First-principles data

As on O's site in monoclinic HfO2 [P21/c] (on the O site with 4 Hf neighbours at a mean 2.20 Å, net spin 1 μB at charge +4 and 0 μB at charge +3) was studied in DD-r2SCAN (remark: it has rearranged away from the named sites; one charge is never the lowest (negative U); an unsure charge correction; such values missed their lab check), where its E(q = +4, R_eq of q = +3) − E(q = +4, R_eq of q = +4) equals 0.92 eV, its dimensionless Huang–Rhys coupling constant S for the defect relaxing in charge state +4 from its charge +3 geometry equals 25, its effective mode energy in charge state +4, one-dimensional +4/+3 configuration coordinate equals 29 meV, its E(q = +3, R_eq of q = +4) − E(q = +3, R_eq of q = +3) equals 0.96 eV, its dimensionless Huang–Rhys coupling constant S for the defect relaxing in charge state +3 from its charge +4 geometry equals 26 and its effective mode energy in charge state +3, one-dimensional +4/+3 configuration coordinate equals 30 meV.